DFT results

At the DFT (r2SCAN) level, La2Pd3ZnGa4 (P-4m2) shows a unscreened plasma energy of free electrons of 4.40 eV, a least unscreened plasma energy over polarisations of 3.33 eV, a lowest plasmon of 12.79 eV, a plasmonic quality −ε1/ε2 at 633 nm of 0.59, a sunlight absorbed by an opaque piece of 35 % and a daylight through a 10 nm film of 34 %.
At the DFT (r2SCAN) level, MgCuAu3 (C2/c) shows a unscreened plasma energy of free electrons of 7.54 eV, a least unscreened plasma energy over polarisations of 7.15 eV, a plasmonic quality −ε1/ε2 at 633 nm of 2.4, a sunlight absorbed by an opaque piece of 21 %, a daylight through a 10 nm film of 44 % and a width of hyperbolic range of 0.00 eV.
At the DFT (r2SCAN) level, MoMn2GaN (P4/mmm) shows a unscreened plasma energy of free electrons of 2.51 eV, a lowest plasmon of 15.24 eV, a sunlight absorbed by an opaque piece of 46 %, a daylight through a 10 nm film of 21 % and a mean interband ε2 from 800 to 2500 nm of 35.
At the DFT (r2SCAN) level, LaNiSi (P6_3/mmc) shows a unscreened plasma energy of free electrons of 4.24 eV, a least unscreened plasma energy over polarisations of 2.44 eV, a lowest plasmon of 13.74 eV, a plasmonic quality −ε1/ε2 at 633 nm of 0.00, a sunlight absorbed by an opaque piece of 41 % and a daylight through a 10 nm film of 36 %.
At the DFT (r2SCAN) level, La2Ni4InGa (P-3m1) shows a unscreened plasma energy of free electrons of 4.40 eV, a least unscreened plasma energy over polarisations of 3.32 eV, a lowest plasmon of 12.42 eV, a plasmonic quality −ε1/ε2 at 633 nm of 0.19, a sunlight absorbed by an opaque piece of 41 % and a daylight through a 10 nm film of 29 %.
At the DFT (r2SCAN) level, YCoBC (P4/nmm) shows a unscreened plasma energy of free electrons of 3.40 eV, a least unscreened plasma energy over polarisations of 1.58 eV, a lowest plasmon of 17.95 eV, a plasmonic quality −ε1/ε2 at 633 nm of 0.16, a sunlight absorbed by an opaque piece of 47 % and a daylight through a 10 nm film of 32 %.
According to DFT (r2SCAN), CaPtZn (Cmcm) has a unscreened plasma energy of free electrons of 4.81 eV, a least unscreened plasma energy over polarisations of 3.14 eV, a lowest plasmon of 7.93 eV, a plasmonic quality −ε1/ε2 at 633 nm of 0.81, a sunlight absorbed by an opaque piece of 37 % and a daylight through a 10 nm film of 44 %.
At the DFT (r2SCAN) level, YCuGa (P63/mmc) shows a unscreened plasma energy of free electrons of 5.06 eV, a least unscreened plasma energy over polarisations of 4.21 eV, a lowest plasmon of 13.55 eV, a plasmonic quality −ε1/ε2 at 633 nm of 0.74, a sunlight absorbed by an opaque piece of 40 % and a daylight through a 10 nm film of 48 %.
According to DFT (r2SCAN), Mg4RuGa5 (I4mm) has a unscreened plasma energy of free electrons of 3.77 eV, a least unscreened plasma energy over polarisations of 3.40 eV, a lowest plasmon of 13.98 eV, a plasmonic quality −ε1/ε2 at 633 nm of 0.25, a sunlight absorbed by an opaque piece of 35 % and a daylight through a 10 nm film of 14 %.
At the DFT (r2SCAN) level, Pt5Ge2 (C2/c) shows a unscreened plasma energy of free electrons of 3.31 eV, a least unscreened plasma energy over polarisations of 2.86 eV, a plasmonic quality −ε1/ε2 at 633 nm of 0.19, a sunlight absorbed by an opaque piece of 39 %, a daylight through a 10 nm film of 21 % and a mean interband ε2 from 800 to 2500 nm of 46.
At the DFT (r2SCAN) level, CaPd2PtB (P4mm) shows a unscreened plasma energy of free electrons of 4.89 eV, a least unscreened plasma energy over polarisations of 4.08 eV, a lowest plasmon of 9.02 eV, a sunlight absorbed by an opaque piece of 42 %, a daylight through a 10 nm film of 21 % and a width of hyperbolic range of 0.00 eV.
According to DFT (r2SCAN), Pd4Pt4Cu (I4/mmm) has a unscreened plasma energy of free electrons of 5.56 eV, a least unscreened plasma energy over polarisations of 5.50 eV, a plasmonic quality −ε1/ε2 at 633 nm of 0.86, a sunlight absorbed by an opaque piece of 24 %, a daylight through a 10 nm film of 20 % and a width of hyperbolic range of 0.00 eV.